First-principles data

CdPbMg2O4 [Pmm2] was studied in rev-vdW-DF2, where its electron band mass equals 0.51 m_0. HfCe$_2$O$_6$ [P$\bar{3}$m1] (under uniaxial strain of -3% in the [0001] direction, other dimensions fixed) was studied in LAK (remark: doubtful), where its electron band mass equals 4.36 m_0. Within BLYP, titanite-type CaSi$_2$O$_5$ [C2/c] is found to have an electron band mass of 0.48 m_0. Li10Zn4O9 [P42/nmc] (+0.5% biaxial strain in the (001) plane) was studied in r²SCAN+D3(BJ)-ATM, where its electron band mass equals 0.53 m_0. Within r²SCAN+D3(BJ), ThNF [R$\bar{3}$m] is found to have an electron band mass of 1.17 m_0. Within vdW-DF-C09, BaAl2ZrO6 [P21/c] (at 2.5 GPa) (remark: doubtful) is found to have an electron band mass of 0.87 m_0. AuBSe$_2$ [I$\bar{4}$2d] was studied in MVS, where its electron band mass equals 0.16 m_0. HgCs$_2$Po$_2$ [C2/m] was studied in mTASK (remark: doubtful), where its electron band mass equals 0.47 m_0.